Calculated properties

Q: What does MACE-MPA-0 (machine-learned potential) give for CaCr2B6 (Immm)?
A: The formation enthalpy is -0.43 eV per atom.

Q: What does HSE06 give for CsCl-type LaTl (Pm-3m) (remark: doubtful: it includes the strain energy of another functional's geometry)?
A: The formation enthalpy is -0.55 eV per atom.

Q: What does HSE06 give for Zr2CoSi (Pmc21) (remark: doubtful: it includes the strain energy of another functional's geometry)?
A: The formation enthalpy is -0.53 eV per atom.

Q: What does HSE06 give for Li2HgSiSe4 (I-42m)?
A: The formation enthalpy is -0.84 eV per atom.

Task: estimate the PBEsol result for Ca2AgN (Cmcm).
Answer: formation enthalpy -0.67 eV per atom

Q: What does PBEsol give for Sn2Ge3STe4 (Cm)?
A: The formation enthalpy is -0.17 eV per atom.

Task: estimate the PBEsol result for Y2Ir6AlB3 (P-6m2).
Answer: formation enthalpy -0.66 eV per atom

Task: estimate the HSE06 result for In2AlN2P (Imm2) (remark: doubtful: it includes the strain energy of another functional's geometry).
Answer: formation enthalpy 0.06 eV per atom

Task: estimate the r²SCAN+rVV10 result for ZnSnSCl2 (Cmcm).
Answer: formation enthalpy -1.06 eV per atom

Q: What does optB88-vdW give for W5GeSi9 (I4mm) (remark: doubtful: it includes the strain energy of another functional's geometry)?
A: The formation enthalpy is -0.05 eV per atom.

Task: estimate the SOGGA result for In3Al2P5 (C2/m) (remark: doubtful: it includes the strain energy of another functional's geometry).
Answer: formation enthalpy -0.13 eV per atom

Task: estimate the PET-MAD-S 1.6 (machine-learned potential) result for ZrNb2MoN4 (P3m1).
Answer: formation enthalpy -1.20 eV per atom

Q: What does PET-OMat-S (machine-learned potential) give for Co3Ni3Cu10 (Cmmm)?
A: The formation enthalpy is 0.12 eV per atom.

Q: What does r²SCAN+D3(BJ) give for Pd10Sn2Te3Se (Amm2)?
A: The formation enthalpy is -0.44 eV per atom.

Task: estimate the r²SCAN-L result for Ta2NbMo8 (C2/m) (remark: doubtful: it includes the strain energy of another functional's geometry).
Answer: formation enthalpy -0.10 eV per atom

Q: What does MACE-MPA-0 (machine-learned potential) give for Ba2Ti3Se8 (C2/m)?
A: The formation enthalpy is -1.32 eV per atom.

Q: What does PBEsol give for TaNb3C4 (Pm-3m)?
A: The formation enthalpy is -0.65 eV per atom.

Q: What does PET-OMat-S (machine-learned potential) give for InGa4P4Sb (Imm2)?
A: The formation enthalpy is -0.29 eV per atom.

Q: What does LDA give for YScIn4N6 (C2/m)?
A: The formation enthalpy is -0.92 eV per atom.

Q: What does PET-OMat-S (machine-learned potential) give for Ti2Nb4Mo8AlAg (C2/m)?
A: The formation enthalpy is 0.07 eV per atom.

Q: What does MACE-MPA-0 (machine-learned potential) give for Cd5ZnS5Te (Cm)?
A: The formation enthalpy is -0.62 eV per atom.

Task: estimate the PBEsol result for IrAl3 (Cmcm).
Answer: formation enthalpy -0.63 eV per atom

Q: What does r2SCAN give for LaPdSn2 (Cmcm)?
A: The formation enthalpy is -0.85 eV per atom.

Q: What does PBEsol give for Ga6AlN7 (R3m)?
A: The formation enthalpy is -0.70 eV per atom.

Q: What does LDA give for Ca2Mg3Ga (R-3m)?
A: The formation enthalpy is -0.23 eV per atom.

Task: estimate the SCAN+rVV10 result for RaI4 (P-1) (remark: doubtful: it includes the strain energy of another functional's geometry).
Answer: formation enthalpy -1.49 eV per atom

Q: What does MACE-MPA-0 (machine-learned potential) give for Co2NiSi3 (P-3m1)?
A: The formation enthalpy is -0.36 eV per atom.

Task: estimate the r2SCAN result for Rh6SnPb (Cmmm).
Answer: formation enthalpy -0.11 eV per atom

Task: estimate the MS0 result for Sc2Ag2CrW3O16 (P-4m2) (remark: doubtful: it includes the strain energy of another functional's geometry).
Answer: formation enthalpy -2.10 eV per atom

Q: What does HSE06 give for Fe6GeGa (P-6m2) (remark: doubtful)?
A: The formation enthalpy is -0.10 eV per atom.

Task: estimate the HSE06+D3(BJ) result for TaW2ReSe8 (Pmm2).
Answer: formation enthalpy -0.61 eV per atom

Task: estimate the BEEF-vdW result for CoCrO4 (Cmcm) (remark: doubtful: it includes the strain energy of another functional's geometry).
Answer: formation enthalpy -1.43 eV per atom